NaBaBi(BO3)2 in R-3 | r2SCAN+rVV10 | formation energy -2.4 eV per atom
CuMgBeInTe4 in I-4 | r2SCAN+rVV10 | formation energy -0.5 eV per atom
scandium tin selenide Sc4SnSe3 in I4/mmm | DFT-PBEsol | formation energy -1.4 eV per atom
nickel aluminum oxide Ni5Al2O8 in Immm | r2SCAN+U | formation energy -1.9 eV per atom
tantalum sulfide Ta2S in P2/c | DFT-r2SCAN | formation energy -0.7 eV per atom
calcium oxide CaO2 in C2, no spin | DFT-r2SCAN | formation energy -2.1 eV per atom [lab value: CaO2 (I4/mmm): formation enthalpy = -654.82 kJ/mol (298 K)]
Na2ZnSiO4 in Pc | DFT-r2SCAN | formation energy -2.3 eV per atom
hafnium platinum germanide Hf15PtGe16 in Cm | DFT-r2SCAN | formation energy -0.6 eV per atom
K3NaNi4Si4O14 in P312 | r2SCAN+U | formation energy -2.3 eV per atom
scandium vanadium carbide Sc3V7C8 in I4/m | DFT-r2SCAN | formation energy -0.6 eV per atom
Ru5ZnAl7 in Cmmm | DFT-r2SCAN | formation energy -0.7 eV per atom
SrLa16Au24Al7 in Cm | DFT-PBEsol | formation energy -0.7 eV per atom